Calculated properties

Task: estimate the PBE0 result for NaClO₄ [P4̄3m, No. 215].
Answer: computed band gap 8.0 eV

Q: What does optB86b-vdW give for Sn₂OS [Pmc2₁, No. 26]?
A: The computed band gap is 0.3 eV.